Simulation summary

r²SCAN+U predicts that K2NaMoF6 [Fm-3m] has an opposite-spin valence band edge below the VBM of 3.21 eV and a spin splitting between the conduction band edges of 0.24 eV.
DFT (r2SCAN) predicts that BaPd3As2 [C2/m] has a worst-axis resistivity scaling figure of merit ρ0 × λ of 33.4 ×10⁻¹⁶ Ω m².